First-principles data

dried a-SiO₂ with strained, exposed Si sites and 1.4 free OH/nm², reaction B2H6 → B2H5* + H* (in which further bonds part too, opening one of the surface's Si-O bonds), 1.45 nm² periodic slab model; HSE06-D3(BJ)//r2SCAN+rVV10 (remark: r2SCAN+rVV10 missed its lab check on barriers; one patch of a glass that a learned potential made; the slab has a lower form); activation barrier (from the adsorbed state): 0.60 eV; transition-state energy (relative to the separated reactants): 0.15 eV
H-saturated Si(100)-(2×1) dimer surface, one H per dimer atom, reaction Si-H* + SiMe3(OMe) → Si-SiMe3* + MeOH (ligand exchange on a hydrogen-ended surface), 1.18 nm² simulation cell; ωB97M-V//r2SCAN+rVV10 with a CCSD(T) cluster correction (remark: not checked against measurements); activation barrier (from the adsorbed state): 2.11 eV; transition-state energy (relative to the separated reactants): 1.69 eV; reverse barrier (from the adsorbed products): 1.38 eV; overall barrier (largest rise from any state to a later one, desorption included): 2.11 eV
Ge(111) capped by a monolayer of Cl, one on each topmost Ge, etch step (*Ge)3GeCl + Cl(g) → (*Ge)2GeCl2 + *Ge• (Cl• breaking the Ge-Ge back bond), in-plane supercell area: 1.25 nm2; HSE06-D3(BJ)//r2SCAN+rVV10 (remark: this method missed its lab check on barriers; a barrierless path may exist; a lower path may exist; its electronic state is in doubt; semilocal DFT tends to lower or remove radicals' barriers; the saddle may be that of another motion); activation barrier (from an intermediate): 1.01 eV; reverse barrier (from an intermediate): 0.69 eV; overall barrier (largest rise from any state to a later one): 1.01 eV
amorphous Si₃N₄ with surface densities of 4.3 NH₂ and 4.3 NH per nm², reaction [C2H3O2]* + MoO2(acac)2 → acac* + [C2H3O2]MoO2(acac) (MoO2(acac)2 = bis(acetylacetonato)dioxomolybdenum) at a full inhibitor layer of acetic acid (bound by AcOH + NH2* → C2H3O2* + NH3; 4.3 per nm²), less one molecule per cell,, 1.16 nm² periodic slab model; rev-vdW-DF2//r2SCAN+rVV10 (remark: not checked against measurements; a higher saddle may lie on the way; a structure isn't fully relaxed; crowded by its periodic images; from a constrained structure, not a true saddle; its edge-sharing tetrahedra may be unusually reactive; one patch of a glass that a learned potential made; the slab has a lower form); activation barrier (from the adsorbed state): 3.37 eV
adsorbate-free α-Al₂O₃(0001), etch step CH3Cl(g) → CH3 (on 1 O) + Cl (on 1 Al) (CH3Cl breaking its C-Cl bond), in-plane supercell area: 1.37 nm2; HSE06-D3(BJ)//r2SCAN+rVV10 (remark: not checked against measurements); activation barrier (from the adsorbed state): 1.27 eV; transition-state energy (relative to the separated reactants): 0.27 eV; reverse barrier: 2.20 eV
Si(001)-(2×1) with SB steps having rebonded edges and H passivation away from the reaction site, reaction Ge2H6(g) → GeH3* + GeH3* (dissociative adsorption) at two neighbouring rebonded atoms at a step's foot (bare Ge and bare Ge), 4.73 nm² simulation cell; rev-vdW-DF2//r2SCAN+rVV10 (remark: r2SCAN+rVV10 missed its lab check on barriers); activation barrier (from the adsorbed state): 0.51 eV; transition-state energy (relative to the separated reactants): -0.15 eV; reverse barrier: 2.09 eV